DFT results

crystal & space group & functional & limiting solar efficiency of a film 100 nm thick [%] \\
\hline
Ca$_2$O$_6$TiW & P2$_1$/c & an independent-particle absorption spectrum (r2SCAN+U) & 14.1 \\